## LuY3La2O9 (Cm, monoclinic), neutral La antisite on the Y site (site 1 of 3), 30-atom cell
PBE results
average outward breathing displacement of the defect's nearest neighbours: 0.080 Å
maximum atomic displacement in the host lattice: 0.141 Å

## NbTaLiNaO6 (R3, rhombohedral)
MACE-MPA-0 (machine-learned potential) results
c44: 47.60 GPa
max. Γ phonon freq. (computed cell): 896.1 1/cm
mixing energy relative to NaLiTa2O6 and NaLiNb2O6 in the R3 structure: -0.748 meV per atom
Poisson's ratio νH in the Hill approximation: 0.259
longitudinal sound velocity vl (polycrystalline): 5.561 km/s
isotropic aggregate VS: 3.173 km/s

## GeSiO4 (C222_1, orthorhombic), (110) slab, 15.2 Å film
HSE06@PBE results
theoretical bandgap energy: 5.99 eV

## ZnHg3Cd2Te6 (Cm, monoclinic)
LDA results
atomic volume: 32.3 Å³/atom

## rock-salt TiN (Fm-3m), (110) surface, 10.4 Å film
PBEsol results
γ_surf: 3.01 J m⁻²

## Zr2HfN3 (I4/mmm, tetragonal), (110) slab, 4.6 Å film
LDA results
workfunction: 2.33 eV

## Sb2Te3 (R-3m, rhombohedral), atomically thin sheet, 2 layers
PBE+D3(BJ) results
energy of cleavage: 0.48 J m⁻²

## GaInSe2 (R3m, rhombohedral), atomically thin sheet, 4 layers
PET-MAD-S 1.6 (machine-learned potential) results
remark: doubtful: it includes the strain energy of another functional's geometry
energy of cleavage: 0.07 J m⁻²

## Ga3In3As2P4 (Cm, monoclinic)
r2SCAN results
remark: doubtful: it includes the strain energy of another functional's geometry
mixing energy relative to InGaAs2 and InGaP2 in the R3m structure: 3.529 meV per atom

## In3Ag2Au3Pd4 (Imm2, orthorhombic), (010) slab, 12.6 Å film
PBE results
average nearest-neighbor distance ⟨dNN⟩: 2.837 Å
film thickness (nucleus to nucleus): 10.46 Å
minimum nearest-neighbour distance: 2.776 Å

## high-pressure rhombohedral KO3Cl, (11-20) slab, 5.7 Å film
r2SCAN results
γ_surf: 0.18 J m⁻²

## Ga3P2As (Imm2, orthorhombic), (100) slab, 5.8 Å film
HSE06@PBE results
E_vac − E_VBM: 5.66 eV

## Ir3RuO8 (C2/m, monoclinic)
TPSS results
remark: doubtful: it includes the strain energy of another functional's geometry
heat of formation: -0.84 eV per atom

## Mo3WS8 (Pmm2, orthorhombic), neutral vacancy on the S sublattice (site 4 of 4), 24-atom cell
PBE+D3(BJ) results
average outward breathing displacement of the defect's nearest neighbours: -0.026 Å
maximum atomic displacement in the host lattice: 0.039 Å

## SnCuO2 (P4mm, tetragonal), atomically thin sheet, 1 layer
LDA results
heat of formation: -0.86 eV per atom

## shandite SnInCo3S2, Al at the Sn position, 1 in 4
PW91 results
remark: doubtful: it includes the strain energy of another functional's geometry
energy of substitution: -0.13 eV

## ZrTiSi2 (Pmn21)
PET-OMat-S (machine-learned potential) results
lowest optical phonon frequency at Γ (imaginary shown as negative): 156.2 1/cm

## Zn2GeSnN4 (Pc, monoclinic)
PBE results
max. Γ phonon freq. (computed cell): 686.3 1/cm
harmonic mean of the directional hole effective masses: 0.274 m_e

## SnTiSe4 (P3m1, trigonal), Ga at the Ti position, 1 in 4
PBE results
theoretical gap between the highest occupied and lowest unoccupied levels: 0.000 eV

## lautite (CuAsS), (010) slab, 5.7 Å film
PBE results
E_vac − E_CBM: 4.00 eV

## SnGe3O8 (Pmmm)
HSE06 results
theoretical bandgap energy: 2.94 eV

## NbSiC2 (R3m)
PBE results
remark: without LO-TO splitting
highest optical phonon frequency at Γ: 685 1/cm

## SnBa2O4, thin film exposing the (001) face, about 13 Å thick
HSE06 results
theoretical bandgap energy: 3.69 eV

## TiB (Pnma, orthorhombic), Hf at the Ti position, 1 in 16
LDA results
remark: doubtful: it includes the strain energy of another functional's geometry
energy of substitution: 0.43 eV